1. AlMnPd5 [No. 123]: r2SCAN + spin-orbit coupling magnetocrystalline anisotropy constant -0.11 MJ/m³, MCA energy -0.075 meV per magnetic atom
2. beta-Ga2O3, complex formed by a Sn dopant on a Ga site and a vacant O site (Sn(Ga)–Vac(O)): hybrid DFT (HSE06) (remark: Sn_Ga–v_O(+2) is lower with its parts further apart) metastable (+1/+2) double donor level above the valence band 1.25 eV, metastable (+1/+2) double donor level below the conduction band 2.94 eV
3. Ir [No. 136], 193Ir Mössbauer spectrum: DFT (r2SCAN) ΔE_Q(Ir) 0.48 mm/s, Ir-site V_zz 3.10 ×10²¹ V/m², EFG asymmetry (Ir) 0.28
4. NiPSe3 [R-3]: DFT (r2SCAN) spin wave (SW) bandwidth W_SW 69 meV, slowest spin-wave velocity v_sw 6.9 km s⁻¹
5. AgCaY [No. 107]: DFT (r2SCAN) energy above the ground-state hull 69 meV per atom, E_coh per atom 3.18 eV/atom, density of states at the Fermi energy 0.69 per eV per atom, γ_band 4.86 mJ/(mol K²)
6. Co9NbTa2 [No. 166]: r2SCAN + spin-orbit coupling magnetocrystalline anisotropy constant 0.35 MJ/m³, MCA energy 0.034 meV per magnetic atom, μ₀H_K 1.9 T, hardness parameter κ 1.45, theoretical (BH)_max 41 kJ/m³
7. AuB2Nb4S [No. 187]: DFT (r2SCAN) Au-site V_zz -37.9 ×10²¹ V/m², EFG asymmetry (Au) 0.00, size of the Au NMR quadrupolar coupling C_Q 501 MHz, highest NQR transition frequency for Au 251 MHz
8. Os3Re [No. 194], 189Os Mössbauer spectrum: DFT (r2SCAN) nuclear quadrupole coupling constant of osmium -5.96 mm/s, Os-site V_zz -8.36 ×10²¹ V/m², EFG asymmetry (Os) 0.35